Task: estimate the ωB97M-V//r²SCAN+rVV10 result for bis(N,N'-diisopropylacetamidinato)manganese adsorbed on a full inhibitor layer of (dimethylamino)trimethylsilane (bound by SiMe3(NMe2) + H* → SiC3H9* + C2H7N; 0.7 per nm²) on methylated a-SiO2 representing SiOCH, with surface densities of 2.8 nm⁻² for Si-CH3 and 1.4 nm⁻² for OH (A = 1.45 nm² per cell) (remark: not checked against measurements; one patch of a glass that a learned potential made; the slab may have a lower form).
Answer: non-dissociative adsorption energy (negative if bound) -1.13 eV

Q: What does optB88-vdW//r²SCAN+rVV10 give for tetrakis(dimethylamido)hafnium adsorbed on a full inhibitor layer of butylsilane (bound by SiH3(nBu) → SiC4H10* + H2; 6.3 per nm²), less one molecule per cell, on clean Ru(0001) (A = 1.57 nm² per cell) (remark: not checked against measurements; the reference layer relaxed to a lower form)?
A: The non-dissociative adsorption energy (negative if bound) is -0.84 eV.

Task: estimate the rev-vdW-DF2//r²SCAN+rVV10 result for tetrakis(dimethylamido)hafnium adsorbed on a full inhibitor layer of pentanenitrile (bound by BuCN → C5H8N* + ½ H2; 2.7 per nm²) on clean W(110) (A = 1.48 nm² per cell) (remark: not checked against measurements).
Answer: non-dissociative adsorption energy (negative if bound) -0.77 eV

Q: What does r²SCAN+rVV10 give for H2 adsorbed on a full inhibitor layer of diethyl sulfide (bound by Et2S → C2H5S* + C2H5*; 2.2 per nm²) on bare TiN(100) (1.78 nm² cell) (remark: this method missed its lab check on layers' densities and losses)?
A: The non-dissociative adsorption energy (negative if bound) is -0.14 eV.

Q: What does r²SCAN+rVV10 give for (1,3-cyclohexadiene)(methylcyclopentadienyl)iridium adsorbed on clean Cu(111) (A = 0.88 nm² per cell)?
A: The non-dissociative adsorption energy (negative if bound) is -0.92 eV.

Q: What does r²SCAN+rVV10 give for tricarbonyl(2,3-dimethylbutadiene)ruthenium adsorbed on hydroxylated (0001) face of hexagonal wurtzite ZnO with OH in bridging positions at 5.6 groups per nm² (A = 1.08 nm² per cell) (remark: not checked against measurements; a lower, reacted state exists; the polar slab has an unscreened field)?
A: The non-dissociative adsorption energy (negative if bound) is -0.85 eV.

Task: estimate the HSE06-D3(BJ)//r²SCAN+rVV10 result for HfCl4 adsorbed on a full inhibitor layer of CF3C2H4SH (bound by CF3C2H4SH + OH* → C3H4SF3* + H2O; 3.3 per nm²), less one molecule per cell, on amorphous HfO2 with 6.7×10¹⁴ OH/cm² (A = 1.19 nm² per cell) (remark: not checked against measurements; one patch of a glass that a learned potential made).
Answer: non-dissociative adsorption energy (negative if bound) -1.65 eV

Q: What does ωB97M-V//r²SCAN+rVV10 give for bis(ethylcyclopentadienyl)ruthenium adsorbed on a full inhibitor layer of pinacolborane (bound by HBpin + H* → BC6H12O2* + H2; 1.7 per nm²), less one molecule per cell, on amorphous Si3N4 with surface densities of 4.3 NH2 and 4.3 NH per nm² (A = 1.16 nm² per cell) (remark: not checked against measurements; one patch of a glass that a learned potential made; the slab has a lower form)?
A: The non-dissociative adsorption energy (negative if bound) is -1.30 eV.